Within LAK ΔSCF on r2SCAN geometries, a Zn atom (neighbours O at 1.99, 2.02, 2.04, 2.05 and 2.15 Å; nearest metal Ga at 2.75 Å) in amorphous In-Ga-Zn oxide (In:Ga:Zn = 2:1:1) (defect-free, quenched sample 8) (remark: not checked against measurements; a learned potential made the glass) is found to have a Zn 2p core-level shift (CLS) from the mean Zn binding energy in the pristine film of -0.56 eV.
A Zn atom (bonded to 3 O at 1.99 to 2.12 Å and 1 Zn at 2.48 Å; 2.0 Å from the defect's centre; 7.3 Å into the amorphous In3GaZn2O8 from the other interface) at an O vacancy (charge 0; 6.8 Å into the amorphous In3GaZn2O8 from the interface) in a stack of Al<sub>2</sub>O<sub>3</sub> on In<sub>3</sub>GaZn<sub>2</sub>O<sub>8</sub> (both amorphous) was studied in HSE06 ΔSCF (remark: atoms' shifts narrowly missed their lab check; one small model of the interface; includes a wider rearrangement of the stack; atoms move off their sites), where its Zn 2p chemical shift from the average binding energy in the bulk-like region of the amorphous In<sub>3</sub>GaZn<sub>2</sub>O<sub>8</sub> in the absence of the defect equals -0.35 eV.
Within HSE06 ΔSCF on r2SCAN geometries, a Zn atom (with a share of the trapped electrons; neighbours O at 1.94, 2.05 and 2.31 Å; nearest metal Ga at 2.49 Å; 3.03 Å from the defect) at interstitial H (charge -1; as a hydroxyl; nearest metals Ga at 2.4 Å, Ga at 2.5 Å, Ga at 2.5 Å, Ga at 2.6 Å and Zn at 2.6 Å) in amorphous ternary oxide containing gallium and zinc in a mole ratio of 5 to 1 (remark: not checked against measurements; a learned potential made the glass; metals trap two of the electrons; includes a lasting rearrangement of the glass; without the cell's charged background, about 0.2 eV higher per unit of positive charge) is found to have a Zn 2p core-level shift (CLS) from the mean Zn binding energy in the pristine film of -0.09 eV.
Within LAK ΔSCF on r2SCAN geometries, a metal with a share of the trapped electrons at interstitial H (charge -1; with two electrons trapped on metals) in amorphous InGaZnO_x (In/Ga/Zn molar ratio 1/2/1) (remark: not checked against measurements; a learned potential made the glass; without the cell's charged background, about 0.2 eV higher per unit of positive charge; some sites may ionize in a larger cell; some sites include a lasting rearrangement of the glass; most sites are probably less stable than at charge +1) is found to have a mean shift in Zn 2p core-electron binding energy (ΔCEBE) across 10 sites where the atom is zinc, measured from that element's average in the defect-free film of -0.27 eV, a Zn 2p CLS (min. of 10 Zn sites, site BE minus average Zn BE in the defect-free film) of -0.68 eV and a Zn 2p core-level shift (CLS) from the mean Zn 2p BE of the defect-free film, maximum across the 10 sites that are Zn of 0.15 eV.
Within HSE06 ΔSCF on r2SCAN geometries, a Zn atom (neighbours O at 1.91, 1.96, 2.02 and 2.08 Å; nearest metal Ga at 2.80 Å) in amorphous InGaZnO_x (In/Ga/Zn molar ratio 1/4/1) (defect-free, quenched sample 7) (remark: not checked against measurements; a learned potential made the glass) is found to have a Zn 2p core-level shift (CLS) from the mean Zn binding energy in the pristine film of 0.28 eV.
A Zn atom (neighbours O at 1.83, 1.89 and 1.99 Å; nearest metal Zn at 2.82 Å; 2.47 Å from the defect) at an O vacancy (charge +2; the missing O was bonded to 1 Ga and 3 Zn; nearest metals Zn at 2.0 Å, Zn at 2.5 Å, Zn at 2.8 Å, Zn at 2.8 Å and Ga at 3.0 Å) in amorphous In-Ga-Zn oxide (In:Ga:Zn = 1:3:6) was studied in LAK ΔSCF on r2SCAN geometries (remark: not checked against measurements; a learned potential made the glass; includes a lasting rearrangement of the glass; without the cell's charged background, about 0.2 eV higher per unit of positive charge), where its Zn 2p core-level shift (CLS) from the mean Zn binding energy in the pristine film equals 1.10 eV.
The vacancy–Ag complex (V<sub>Zn</sub>–Ag<sub>Zn</sub>) in zincblende ZnS (charge -1, atom: Zn with 3 S at 2.25 to 2.28 Å, 4.2 Å from the defect) was studied in PBEsol ΔSCF on r2SCAN geometries (remark: such values missed their lab check, which had only other elements), where its ΔBE(Zn 2p) vs. defect-free bulk equals 0.37 eV.
Within r2SCAN ΔSCF on HSE06 geometries, a Zn atom (bonded to 3 O at 1.85 to 1.99 Å; 3.9 Å from the defect's centre; 0.4 Å into the amorphous InGaZnO4 from the interface) at N on O's site with added H (charge +6; 3.7 Å into the amorphous InGaZnO4 from the interface) in a stack of amorphous Al2O3 on amorphous InGaZnO4 (remark: atoms' shifts narrowly missed their lab check; one small model of the interface; includes a wider rearrangement of the stack; an unsure alignment; atoms move off their sites) is found to have an E<sub>B</sub>(Zn 2p, with defect) − E<sub>B</sub>(Zn 2p, same atom without defect) of 2.28 eV.
A Zn atom (neighbours O at 1.83 and 2.01 Å; H at 1.54 Å; nearest metal Ga at 3.03 Å; 1.54 Å from the defect) at an O vacancy holding one H (charge +1; as H on metal; the missing O was bonded to 1 Ga and 3 Zn; nearest metals Zn at 2.0 Å, Zn at 2.0 Å, Ga at 2.1 Å, Zn at 2.1 Å and Ga at 3.2 Å) in amorphous ternary oxide containing gallium and zinc in a mole ratio of 1 to 1 was studied in r2SCAN ΔSCF (remark: not checked against measurements; a learned potential made the glass; without the cell's charged background, about 0.2 eV higher per unit of positive charge), where its Zn 2p core-level shift (CLS) from the mean Zn binding energy in the pristine film equals 0.64 eV.
A Zn atom (neighbours O at 1.96, 2.11, 2.15, 2.18 and 2.18 Å; nearest metal Ga at 2.84 Å; 2.64 Å from the defect) at interstitial H (charge +1; as a hydroxyl; nearest metals Zn at 2.4 Å, Ga at 2.4 Å, In at 2.4 Å, Zn at 2.6 Å and In at 2.7 Å) in amorphous InGaZnO_x (In/Ga/Zn molar ratio 2/1/3) was studied in LAK ΔSCF on r2SCAN geometries (remark: not checked against measurements; a learned potential made the glass; includes a lasting rearrangement of the glass; without the cell's charged background, about 0.2 eV higher per unit of positive charge), where its Zn 2p core-level shift (CLS) from the mean Zn binding energy in the pristine film equals 0.42 eV.
A Zn atom (neighbours O at 1.85, 1.93 and 2.28 Å; H at 1.64 Å; nearest metal Zn at 2.63 Å; 1.64 Å from the defect) at an O vacancy holding one H (charge -1; as H on metal; the missing O was bonded to 1 In, 1 Ga and 2 Zn; nearest metals Zn at 1.8 Å, Zn at 1.9 Å, Ga at 2.1 Å, In at 2.4 Å and In at 3.4 Å) in amorphous In-Ga-Zn oxide (In:Ga:Zn = 2:3:1) was studied in r2SCAN ΔSCF (remark: not checked against measurements; a learned potential made the glass; metals trap two of the electrons, and in HSE06 such forms are almost never as stable as charge +1; without the cell's charged background, about 0.2 eV higher per unit of positive charge), where its Zn 2p core-level shift (CLS) from the mean Zn binding energy in the pristine film equals 0.31 eV.
A Zn atom (bonded to 4 O at 1.94 to 2.22 Å and 1 Cl at 2.43 Å; bonded to the added Cl; 0.2 Å into the amorphous InGaZnO4 from the interface) at an O vacancy with added Cl (charge +1; 2.5 Å into the amorphous InGaZnO4 from the interface) in a stack of SiO<sub>2</sub> on InGaZnO<sub>4</sub> (both amorphous) was studied in HSE06 ΔSCF (remark: atoms' shifts narrowly missed their lab check; one small model of the interface; includes a wider rearrangement of the stack), where its Zn 2p chemical shift from the average binding energy in the bulk-like region of the amorphous InGaZnO<sub>4</sub> in the absence of the defect equals 0.68 eV.